Calculated properties

[PBEsol] (110) ordered Mg0.5Zn0.5Zr2 surface (space group No. 123), 8.9 Å film: electronic DOS in a window of about ±0.2 eV centered on the Fermi energy = 1.419 states/eV per atom
[PBEsol] ordered In0.25Ga0.75Sb (space group No. 6), Ge-for-Ga substitution (Ge_Ga) (site 2 of 3), 1 in 12 (remark: doubtful): substitutional energy = 0.82 eV
[r2SCAN+SOC] Ba4Sr3Ca2 (space group C2/m), (010) surface, 10.0 Å film: electronic DOS in a window of about ±0.2 eV centered on the Fermi energy = 1.481 states/eV per atom
[LDA] (0001) Ir2 Rh1 surface (space group No. 164), 6.6 Å film: electronic DOS in a window of about ±0.2 eV centered on the Fermi energy = 1.476 states/eV per atom
[EAM (force field)] ZrAuCu2Ni2 (space group Imm2): transverse elastic wave velocity in the polycrystal = 2.232 km/s, Debye temperature derived from elastic moduli = 313.0 K
[PBEsol] Ba1 Cu3 Pt2 (space group No. 191): electronic DOS in a window of about ±0.4 eV centered on the Fermi energy = 0.421 states/eV per atom, modulus of rigidity (Hill average) = 46.90 GPa, Hill Young's modulus E_H = 124.3 GPa, c11 = 152.6 GPa, c12 = 83.16 GPa, c13 = 96.85 GPa
[vdW-DF-cx] Ca2 Mg3 Y1 (space group No. 123), Zn-for-Mg substitution (Zn_Mg) (14-fold site), 1 in 12 (remark: doubtful: it includes the strain energy of another functional's geometry): substitutional energy = -0.20 eV
[PBEsol] (100) As1 S2 Y3 surface (space group No. 71), 5.9 Å film: electronic DOS in a window of about ±0.2 eV centered on the Fermi energy = 0.355 states/eV per atom
[r2SCAN+SOC] (10-10) Al1 In2 La6 surface (space group No. 189), 14.6 Å film: electronic DOS in a window of about ±0.2 eV centered on the Fermi energy = 1.349 states/eV per atom
[LDA] γ-GaSe, Fe-for-Se substitution (Fe_Se) (site 2 of 2), 1 in 14: calculated highest occupied to lowest unoccupied eigenvalue gap = 0.000 eV
[BLYP] Ag1 Cl6 Cu1 Tl2 (space group No. 139), neutral Tl antisite on the Cl site (Tl_Cl) (site 1 of 2), 30-atom cell, from the pure elements (remark: doubtful: it includes the strain energy of another functional's geometry): defect formation enthalpy ΔH_f = 0.11 eV
[PBEsol] TiS (space group P63/mmc), Cu substituting for Ti, 1 in 18: substitutional energy = 3.01 eV